DFT results

## ZnIn₄P₄Se in R3m, (0001) biaxial strain, ε∥ = +2.4%, ε⊥ = 0
HSE06 results
mean distance to the nearest neighbour: 2.541 Å
shortest distance from Zn to its first shell of neighbours: 2.352 Å
longest distance from Zn to its first shell of neighbours: 2.605 Å

## VTa₅C₆ in C2/m, fixed VZr₅C₆ cell
r²SCAN results
mean distance to the nearest neighbour: 2.301 Å
mean distance from the Ta site to its 6 nearest neighbours: 2.313 Å

## AlS in Cmcm, fixed GaS cell
rev-vdW-DF2 results
mean distance to the nearest neighbour: 2.328 Å
mean distance from the Al site to its 4 nearest neighbours: 2.392 Å

## Nb₂Ni₇ in C2/m, sheared by +1.5% between the [100] and [010] axes
r²SCAN results
mean distance to the nearest neighbour: 2.375 Å
shortest distance from Nb to its first shell of neighbours: 2.616 Å
longest distance from Nb to its first shell of neighbours: 3.338 Å

## WC-type TaN, sheared by +4.5% between the [11̄00] and [112̄0] axes
r²SCAN results
mean distance to the nearest neighbour: 2.204 Å
shortest distance from Ta to its first shell of neighbours: 2.204 Å
longest distance from Ta to its first shell of neighbours: 2.248 Å

## Hf₂Zr₃N₄ in P3̄m1, (0001) biaxial strain, ε∥ = +3%, ε⊥ = 0
r²SCAN results
mean distance to the nearest neighbour: 2.308 Å
shortest distance from Hf to its first shell of neighbours: 2.267 Å
longest distance from Hf to its first shell of neighbours: 2.303 Å

## PbSnMgTe₃ in Imm2, (100) biaxial strain, ε∥ = +3%, ε⊥ = 0
HSE06 results
mean distance to the nearest neighbour: 3.072 Å
shortest distance from Sn to its first shell of neighbours: 3.075 Å
longest distance from Sn to its first shell of neighbours: 3.413 Å

## Hf₂PdAs₄ in P4̄m2, sheared by +1.5% between the [110] and [001] axes
r²SCAN results
mean distance to the nearest neighbour: 2.609 Å
shortest distance from Pd to its first shell of neighbours: 2.464 Å
longest distance from Pd to its first shell of neighbours: 2.471 Å

## Y₂Pt₄ZnGa₃ in P4̄m2, uniaxial strain ∥ [110]: -3.6%, transverse dimensions constant
r²SCAN results
mean distance to the nearest neighbour: 2.579 Å
shortest distance from Y to its first shell of neighbours: 2.994 Å
longest distance from Y to its first shell of neighbours: 3.425 Å

## Lu₃ScGe₄ in Cm, (010) biaxial strain, ε∥ = +2%, ε⊥ = 0
r²SCAN results
mean distance to the nearest neighbour: 2.782 Å
shortest distance from Ge to its first shell of neighbours: 2.672 Å
longest distance from Ge to its first shell of neighbours: 3.211 Å

## Ti3SSe5 in Cm, on the lattice of Sn3SSe5
r2SCAN+D3(BJ) results
mean distance to the nearest neighbour: 2.540 Å
mean distance from the Ti site to its 6 nearest neighbours: 2.599 Å

## PdPt₂NiGe₂ in P3m1, uniaxial strain ∥ [11̄00]: +3%, transverse dimensions constant
r²SCAN results
mean distance to the nearest neighbour: 2.468 Å
shortest distance from Pt to its first shell of neighbours: 2.497 Å
longest distance from Pt to its first shell of neighbours: 3.044 Å

## CuZnHgBS₄ in I4̄, fixed CuZnHgBSe₄ cell
HSE06 results
mean distance to the nearest neighbour: 2.210 Å
mean distance from the S site to its first shell of neighbours: 2.002 Å

## NiW in Pm-3m, on the lattice of NiMn
PBEsol results
mean distance to the nearest neighbour: 2.484 Å
mean distance from the W site to its 8 nearest neighbours: 2.484 Å

## PbZn3Se2Te2 in Pmm2, on the lattice of CdZn3Se2Te2
PBEsol results
mean distance to the nearest neighbour: 2.520 Å
mean distance from the Pb site to its 4 nearest neighbours: 2.923 Å

## CdZn₅Se₄Te₂ in P31m, fixed MgZn₅Se₄Te₂ cell
HSE06 results
mean distance to the nearest neighbour: 2.504 Å
mean distance from the Cd site to its 4 nearest neighbours: 2.664 Å